Compound & Case & Method & Remark & Oxygen partial atomic charge (IAO scheme, ground state) [e] \\
\hline
Si(001)-supported HfO2/SiO2 containing La dopants & O atom (bonded to 2 Si at 1.62 to 1.65 Å with an angle of 123°; 2.2 Å into the amorphous SiO2 from the Si/SiO2 interface at the channel's lower face) in a stack & DFT-HSE06 & one small model of the interface & -0.93 \\
SiO2 on Si(001) under 1.5% biaxial tension & O atom (bonded to 2 Si at 1.63 to 1.65 Å with an angle of 135°; 1.7 Å from the defect's centre; 2.9 Å into the amorphous SiO2 from the interface) at a Si dangling bond (backed by three O) (charge 0; spin moment 1 μB; 3.6 Å into the amorphous SiO2 from the interface) in a stack & DFT-HSE06 & one small model of the interface & -0.91 \\